{"compound": "B on C's site with added H near the interface of SiO2 on the polar faces of 4H-SiC", "system": "1.3 Å into the 4H-SiC from interface 1, the Si face, (0001), of 4H-SiC against SiO2", "method": "HSE06", "remark": "one site in one model; its depth differs with its charge", "net spin moment (charge state 0) [μB]": 0.00}